r2SCAN+D3(BJ)+SOC run on Hf2NbAg in P4/mmm (remark: doubtful: it includes the strain energy of another functional's geometry) finished: formation enthalpy = 0.0 eV per atom
BEEF-vdW run on CsSnSb in C2/m, V(Sn)^0, 36-site supercell finished: electronic density of states near the Fermi level (within about 0.4 eV) = 0.305 states/eV per atom